Simulation summary

HSE06@PBE predicts that BiSbO4 (#65) (biaxial ε∥ = +1.6%, (001) plane) has a calculated band gap of 1.90 eV.